| compound | case | theory | remark | result |
|---|---|---|---|---|
| amorphous InGaZnO_x (In/Ga/Zn molar ratio 1/4/1) | In atom (bonded to 5 O at 2.11 to 2.22 Å), defect-free, melt-quenched sample 7 | r2SCAN with semicore states | such values missed their lab check, which had only other elements; a learned potential made the glass | quadrupole coupling C_Q of ¹¹⁵In 299 MHz |
| w-aluminum nitride | W$_\text{Al}$, charge +1, spin 1, about C3v symmetry, nucleus: Al with 4 N at 1.86 to 1.92 Å, 2.96 Å from the atom with the most spin, mean of 3 alike | PBEsol on HSE06 geometries | - | quadrupole coupling eQVzz/h of ²⁷Al 6.01 MHz; net spin on the atom (in its Voronoi cell) 0.019 electrons |